First-principles data

1. Ba$_3$Ga$_2$O$_6$ (space group I4/mmm): r²SCAN conduction-band effective mass 0.38 mₑ
2. MgMn2NbO6 (space group P1): r²SCAN (remark: doubtful) conduction-band effective mass 3.33 mₑ
3. CaFeOSe (space group P2$_1$): PBEsol (remark: doubtful) conduction-band effective mass 4.60 mₑ
4. Cd2GeSiN4 (space group I-42m): TASK conduction-band effective mass 0.20 mₑ
5. C$_{10}$H$_{10}$Br$_2$N$_2$ (space group P-1): r2SCAN+D3(BJ) conduction-band effective mass 2.07 mₑ
6. Li$_2$CdSiS$_2$Se$_2$ (space group Pm): r²SCAN conduction-band effective mass 0.26 mₑ
7. C$_6$H$_2$Br$_2$N$_2$O (space group P2$_1$2$_1$2$_1$), P = 2 GPa: r2SCAN+D3(BJ)-ATM conduction-band effective mass 3.39 mₑ
8. Mg$_6$SSe$_4$Te (space group P3m1): PBEsol conduction-band effective mass 0.20 mₑ
9. Cs$_2$Cu$_2$HfTe$_4$ (space group C222): PBEsol (remark: doubtful) conduction-band effective mass 0.66 mₑ
10. AgGaS$_2$ (space group R-3m), +0.75% shear, axes [11-20] and [1-100]: PBEsol+D3 (remark: doubtful) conduction-band effective mass 0.32 mₑ
11. Cd$_4$SSe$_3$ (space group Pmm2), at the lattice parameters of Hg$_4$SSe$_3$: TASK conduction-band effective mass 0.16 mₑ
12. Be2GeSiSb4 (space group I-4): TASK conduction-band effective mass 0.27 mₑ